{"formula": "(001)-oriented alpha-iron surface", "case": "5.7-Å-thick slab", "experimental value": "Fe (bcc, Im-3m): mean surface energy = 2.1 J/m²", "xc": "PBE", "surface energy [J/m2]": 2.5}